First-principles data

With revTPSS, we obtain for Hf2NiCu (space group Amm2) (+1.6% biaxial strain in the (010) plane) a mean Fermi speed of 2.136 10⁵ m/s.